{"compound": "AlCu3Ti2", "space_group": "Cmmm", "system": "(100) facet, 4.1 Å film", "method": "EAM (force field)", "E_surf [J/m^2]": 1.44}
{"compound": "AuMgRbTe2", "space_group": "C2/m", "system": "neutral Mg-site vacancy (V(Mg)), 30-atom cell, from the pure elements", "method": "DFT-PBEsol", "formation energy [eV]": 2.30}